Within r2SCAN, a substitutional tin impurity at the silicon site (site 2 of 2) in Ca₂AgSi₃ (No. 69) (1 of 12 replaced) is found to have a density of states within about 0.4 eV of the Fermi level of 0.200 states/eV per atom.
Within r2SCAN, the (001) surface of Sr2P (Fd-3m) (12.5 Å film) is found to have a work function of 2.68 eV.
Within r2SCAN+rVV10+SOC, the (110) surface of Cs2RbGaF6 (Fm-3m) (6.5 Å film) is found to have an ionization potential of 6.97 eV.
The (100) surface plane of Li₂RaSnSe₄ (No. 121) (10.7 Å slab) was studied in SCAN (remark: doubtful: it includes the strain energy of another functional's geometry), where its surface energy equals 0.41 J/m2.
A neutral iridium-site vacancy in ScTiIrCo (No. 216) (pure-element reservoirs, 32-atom supercell) was studied in r2SCAN, where its formation energy equals 3.16 eV.
Within PBEsol, Ge substituting for Si in V2SiO5 (I41/amd) (1 in 4) (remark: doubtful: the moment doesn't fit the electron count, so bands are partly filled on this k-mesh) is found to have a density of states within about 0.4 eV of the Fermi level of 0.587 states/eV per atom, a spin polarisation near the Fermi level of 77.15 %, a net spin moment of the cell of 13.8 μB and a largest spin moment on one atom of 1.429 μB.
W₂P₃ (No. 12) was studied in HSE06, where its density of states within about 0.4 eV of the Fermi level equals 0.258 states/eV per atom.
Within HSE06, a substitutional indium impurity at the zinc site in Ca₃ZnMnO₆ (No. 167) (1 of 4 replaced) (remark: not the ground state; doubtful) is found to have a calculated widest gap near the Fermi level of 1.211 eV.
The (0001) surface plane of rhombohedral NdOF (6.5 Å slab) was studied in LDA (VWN), where its magnetic moment equals 1.00 μB/atom.
Within PBEsol, MnFeIr₄Ga₈ (No. 12) is found to have a magnetic moment of 0.37 μB/atom.
Within HSE06, the (110) surface of AuInSb (F-43m) (4.7 Å film) (remark: doubtful) is found to have a work function of 4.52 eV.
Within AM05+U, NiSe₂V₂O₁₀ (No. 2) is found to have a largest spin moment on one atom of 1.781 μB.
Within r2SCAN, the (100) surface plane of marcasite-type RuN₂ (10.2 Å slab) (remark: doubtful: it includes the strain energy of another functional's geometry) is found to have a surface energy of 2.51 J/m2.
The (001) surface of Ru5Ir6Co (Immm) (17.0 Å film) was studied in r2SCAN, where its density of states within about 0.2 eV of the Fermi level equals 0.980 states/eV per atom, its spin polarisation near the Fermi level equals -11.60 % and its largest spin moment on one atom equals 2.019 μB.
A (001) film of HfSnO₄ (thickness ≈ 10 Å, indices referred to the ordered cell, Se substituted for the outermost O) was studied in GAM, where its electron affinity equals 5.91 eV.
Within HSE06, a neutral niobium-site vacancy in Sr₂LaNbN₄ (No. 31) (32-atom host supercell) is found to have a calculated widest gap near the Fermi level of 1.126 eV, a calculated gap between filled and empty levels of 1.126 eV and a net spin moment of the cell of 5 μB.